DFT results

1. clean Ru(0001), surface Ru atom (bonded to 9 Ru, and to Cl of the adsorbate; level with the adsorbate-free surface's top heavy atom; one of 9 alike) beside reacted GeCl4 (split into ClGe (on Ru) and 3 × Cl (on Ru)), surface concentration Γ = 0.99 nm⁻²: r2SCAN on r2SCAN+rVV10 geometries (remark: other products may be lower) Q_Bader of Ru (ground state) 0.12 e, net Bader charge of the core-ionized ruthenium atom, core-hole charge included -0.17 e, initial-state Ru 3d5/2 CLS range over like atoms (max − min) 0.11 eV